Simulation summary

Ca₃S₂Te (space group P3̄m1) was studied in PET-OMAD-S+D3(BJ) (machine-learned potential), where its V/N equals 23.9 Å³ per atom.
Within LAK, TiIrZn2 (space group F-43m) is found to have a V/N of 14.8 Å³ per atom.